- Si–N bond cleavage in SiF3-NHSiH3 (silicon nitride cluster model) via acid hydrolysis with aqueous H3O⁺, plus 2 explicit H2O, etchant conc. 1 M, proceeding associatively: ωB97M-V/SMD//B3LYP-D4 (remark: this method missed its lab check; the change with temperature is unreliable; ωB97M-V's Si-N barriers are far below those from measured etch rates) Δ‡G at 80 °C (greatest increase from the reactants or any preceding local minimum) 62.2 kJ mol⁻¹, per-bond log10 TST rate (rate in s⁻¹) for 1 M etchant at T = 80 °C 3.7, Δ‡G at 160 °C (greatest increase from the reactants or any preceding local minimum) 75.2 kJ mol⁻¹, per-bond log10 TST rate (rate in s⁻¹) for 1 M etchant at T = 160 °C 3.9
- Rh (Fm-3m), pure shear stress on the (110) plane in the [1-10] direction: DFT-PBEsol (remark: not checked against measurements; in r2SCAN an instability sets in before the peak) engineering shear strain γ at the ideal shear strength 22.9 %